- Σ33 (118)[1-10] symmetric tilt grain boundary in fcc Cu: LAK + Landauer transport (remark: the same calculation in r2SCAN missed its lab check; may include another fault beside the boundary; a lower structure may exist; may depend on the cell's size) specific resistance (resistance × area) 0.112 fΩ m², average reflection probability R 11.1 %, area-normalized Landauer conductance 0.9942 ×10¹⁵ S/m²
- the Σ9 (114)[1-10] symmetric tilt grain boundary in rock-salt ZrN: LDA + Landauer transport (remark: the same calculation in r2SCAN missed its lab check on pure metals' clean boundaries; its magnetic state is unsure) specific resistance (resistance × area) 2.47 fΩ m², average reflection probability R 73.0 %, area-normalized Landauer conductance 0.2954 ×10¹⁵ S/m²